Si, Au(Si)–B(Si) complex, charge +1, spin 1/2, about C3v symmetry, nucleus: Si with 3 Si at 2.35 to 2.37 Å and 1 Au at 2.51 Å, 4.09 Å from the atom with the most spin, mean of 3 alike
functional: r2SCAN on HSE06 geometries
remark: sensitive to the k-mesh; rough, as it's sensitive to the k-mesh; the isotropic part lacks core polarization
²⁹Si a_iso: -18.4 MHz
anisotropic ²⁹Si hyperfine constant b (A∥ = a + 2b): -4.56 MHz